Simulation summary

- Zr2S3 (space group C2/m): DFT-PBEsol atomic volume 19.7 Å3/atom
- ordered Rb0.25K1.75O (space group Imm2): DFT (LDA) (remark: doubtful) hole effective mass (harmonic mean over directions) 3.051 m0
- V5Rh6Ni (space group Immm), -3% uniaxial strain along [100]: DFT-HSE06 calculated electronic band gap 0.00 eV
- FeZn6 (space group Fm-3m), +3% biaxial strain in the (111) plane: DFT-PBEsol total magnetic moment per atom 0.17 μB per atom